First-principles data

## reaction of SiF3–NHSi(CH3)3 (model compound for SiCN) with HF and the H3O⁺ ion that cleaves the Si–N linkage in water, microsolvated by 3 additional H2O, c(preassociated etchant) = 1 mol/L, associative path
PBE0-D3(BJ)/SMD//B3LYP-D4 results
remark: this method missed its lab check; no saddle was found, so a constrained structure stands in for it
relative Gibbs energy of TS1 (Si-F bond forming and H transfer, 25 °C, separated reactants taken as zero): 42.7 kJ mol⁻¹

## MoF6 adsorbed on Mo(321) precovered with 5.4 Si per nm², 1.11 nm² cell
RPBE//rev-vdW-DF2 results
remark: the same calculation in rev-vdW-DF2 missed its lab check on clean surfaces
E_ads (negative if bound): -1.20 eV

## 3C polytype of SiC (F-43m) with beryllium substituting for 3.12% of the silicon at a dopant density of 1.5×10²¹ cm⁻³, periodic dopant array, charge state q = 0, cell fixed to the undoped r2SCAN lattice, local symmetry 3m, no SOC
LAK on r2SCAN geometries results
remark: not checked against measurements; another form is close in energy, and other methods may prefer it
CBM weight on Be: 0.7 %
CBM exchange splitting ΔEex (minority − majority): 0.004 eV

## LiNbO3-type LiTaO3, interstitial Ti atom
HSE results
remark: a lower state may be missing; the guest may have taken a host atom's site; less sure for a partly filled d or f shell; the host's gap is unsure; this method missed its lab check
trap depth Ec − Et (1+/0): 0.23 eV